DFT results

MgCd2ZnTe4 (I-4), at 300 K by r2SCAN+rVV10 -> force from third-order IFCs as % of that from second-order IFCs at classical thermal displacements 23, four-phonon scattering as a percentage of all scattering of heat-carrying phonons 21, percentage of lattice thermal conductivity from wave-like tunnelling 2
CaNbO₃ (Pnma, orthorhombic), temperature: 300 K by r2SCAN -> force from third-order IFCs as % of that from second-order IFCs at classical thermal displacements 16, four-phonon scattering as a percentage of all scattering of heat-carrying phonons 8, percentage of lattice thermal conductivity from wave-like tunnelling 9
Sm₃MnGaS₇ (P6₃, hexagonal), temperature: 600 K by r2SCAN -> force from third-order IFCs as % of that from second-order IFCs at classical thermal displacements 25, four-phonon scattering as a percentage of all scattering of heat-carrying phonons 9, percentage of lattice thermal conductivity from wave-like tunnelling 27
Cs4USe5 (I4), at 300 K by r2SCAN+rVV10 -> force from third-order IFCs as % of that from second-order IFCs at classical thermal displacements 23, four-phonon scattering as a percentage of all scattering of heat-carrying phonons 12, percentage of lattice thermal conductivity from wave-like tunnelling 15
SrAg₂SnSe₂S₂ (C2, monoclinic), temperature: 300 K by r2SCAN+rVV10 -> force from third-order IFCs as % of that from second-order IFCs at classical thermal displacements 22, four-phonon scattering as a percentage of all scattering of heat-carrying phonons 20, percentage of lattice thermal conductivity from wave-like tunnelling 32
Sc₂Te₃ (Fddd, orthorhombic), temperature: 600 K by r2SCAN+rVV10 -> force from third-order IFCs as % of that from second-order IFCs at classical thermal displacements 27, four-phonon scattering as a percentage of all scattering of heat-carrying phonons 9, percentage of lattice thermal conductivity from wave-like tunnelling 13
Ru₂ZrGe (Fm-3m, cubic), temperature: 600 K by r2SCAN -> force from third-order IFCs as % of that from second-order IFCs at classical thermal displacements 15, four-phonon scattering as a percentage of all scattering of heat-carrying phonons 22, percentage of lattice thermal conductivity from wave-like tunnelling 2
InSe3 (P1), at 300 K by r2SCAN+rVV10 -> force from third-order IFCs as % of that from second-order IFCs at classical thermal displacements 20, four-phonon scattering as a percentage of all scattering of heat-carrying phonons 8, percentage of lattice thermal conductivity from wave-like tunnelling 4
Y2Se3 (Fddd), at 600 K by r2SCAN+rVV10 -> force from third-order IFCs as % of that from second-order IFCs at classical thermal displacements 25, four-phonon scattering as a percentage of all scattering of heat-carrying phonons 8, percentage of lattice thermal conductivity from wave-like tunnelling 14
CsHoS2 (R-3m), at 300 K by r2SCAN+rVV10 -> force from third-order IFCs as % of that from second-order IFCs at classical thermal displacements 20, four-phonon scattering as a percentage of all scattering of heat-carrying phonons 14, percentage of lattice thermal conductivity from wave-like tunnelling 1
PrTaO4 (P21/c), at 300 K by r2SCAN -> force from third-order IFCs as % of that from second-order IFCs at classical thermal displacements 14, four-phonon scattering as a percentage of all scattering of heat-carrying phonons 11, percentage of lattice thermal conductivity from wave-like tunnelling 18
Li₂BaSiS₄ (I-42m, tetragonal), temperature: 300 K by r2SCAN -> force from third-order IFCs as % of that from second-order IFCs at classical thermal displacements 17, four-phonon scattering as a percentage of all scattering of heat-carrying phonons 6, percentage of lattice thermal conductivity from wave-like tunnelling 5